Simulation summary

At the r2SCAN + SOC level, RhNb [Pmma] (remark: not checked against measurements; the lattice has imaginary phonons at 295 K in one or more functionals) shows a Fermi surface area summed over both spins of 37.2 Å⁻², a mean Fermi velocity of 4.90 ×10⁵ m/s and a density of states at the Fermi level of 0.818 states/(eV atom).

At the transition-state theory on r2SCAN+rVV10 level, the reaction Mo(CO)6 → Mo(CO)5* + CO at a full inhibitor layer of benzotriazole (bound by benzotriazole + OH* → C6H4N3* + H2O; 3.6 per nm²), less one molecule per cell, on amorphous Al2O3 with 7.2 OH per nm² (1.11 nm² cell, gas at 10 Pa) (remark: not checked against measurements; one patch of a glass that a learned potential made; the slab has a lower form; with estimated vibrations) shows a log10 of the prefactor of the reaction from the adsorbed state in s⁻¹ (250 °C) of 11.9 and a log10 of the rate constant of the reaction from the adsorbed state in s⁻¹ (250 °C) of -1.6.

According to PBEsol, an anatase TiO2 supercell of 8 formula units with 1 Ti replaced by Gd and 1 H added interstitially (lowest-energy configuration found, zero stress, space group P1, axes of the ideal anatase cell with a ≤ b) (remark: the same calculation in PBEsol on the r2SCAN+rVV10 structure missed its lab check) has an optical permittivity along a of 5.90, an optical permittivity along b of 6.23 and an optical permittivity along c of 5.65.

According to PBE0-D3(BJ)//ωB97X-D3(BJ), the gas-phase dissociative electron attachment e⁻ + Ta(OEt)2 → Ta(OEt) + OEt⁻ (remark: not checked against measurements; a ground state's spin is unsure) has a thermochemical threshold energy at 0 K of 3.76 eV.

According to a collision-limit estimate on r2SCAN-D4//PBE0-D3(BJ), the gas-phase reaction [MoH4]2 → 2 MoH4 (remark: not checked against measurements) has a log10 of an upper bound on the high-pressure rate constant in s⁻¹ (200 °C) of -7.9, a log10 of an upper bound on the high-pressure rate constant in s⁻¹ (300 °C) of -3.7 and a log10 of an upper bound on the high-pressure rate constant in s⁻¹ (400 °C) of -0.7.

At the r2SCAN+rVV10//rev-vdW-DF2 level, Ir(CH2CHCH2)(CH2CCH2)* on Si-terminated IrSi(011) (setting with b < a < c) (remark: the same calculation in rev-vdW-DF2 missed its lab check) shows a formation energy (against Ir(s), CH4(g) and H2(g)) of 5.12 eV.

According to PBE0-D3(BJ)/SMD//B3LYP-D4, Si–Ge bond cleavage in Si(GeH3)2(OH)-GeH3 (a cluster model of SiGe) by OH⁻ in aqueous solution (with 3 extra explicit water molecules and 1 M etchant, via an associative route) (remark: this method missed its lab check; ωB97M-V's barriers for Ge and SiGe are far above those from measured etch rates) has a Gibbs energy barrier at 25 °C (largest rise from the reactants or any minimum reached first) of 65.6 kJ/mol and a log10 of the Eyring rate per bond in s⁻¹ (25 °C, 1 mol/L of etchant) of 1.3.

According to rev-vdW-DF2, RuO(dmpd) adsorbed on Ru(10-11) (dmpd: 2,4-dimethylpentadienyl) has a shortest bond from adsorbate Ru to surface Ru of 2.50 Å, a shortest bond from adsorbate C to surface Ru of 2.17 Å, a shortest bond from adsorbate O to surface Ru of 2.05 Å, a longest C-C bond length within the adsorbate of 1.52 Å, a longest Ru-C bond length within the adsorbate of 2.25 Å and a Ru-O bond length within the adsorbate of 2.13 Å.